Simulation summary

compound, space group, functional, remark, energy relative to the fluorite structure [meV/atom]
hexagonal barium fluoride, -, PBEsol, -, 117.0
Ni2In-type calcium fluoride, No. 194, PET-MAD-S 1.6 (machine-learned potential), -, 185.1
strontium fluoride, No. 136, optB88-vdW, doubtful: it includes the strain energy of another functional's geometry, 131.8